DFT results

When LiBiOSe [#129] ((001)-plane biaxial strain: -2.25%, cell clamped out of plane) is calculated with r2SCAN, the energy relative to the unstrained structure is 11.40 meV per atom and the half-trace of the in-plane stress tensor (compression negative) is -4.813 GPa.

When anatase titania [#141] (applied [001]–[100] shear of +4.5%) is calculated with Buckingham (force field), the energy relative to the unstrained structure is 1.860 meV per atom and the shear stress τ is 1.201 GPa.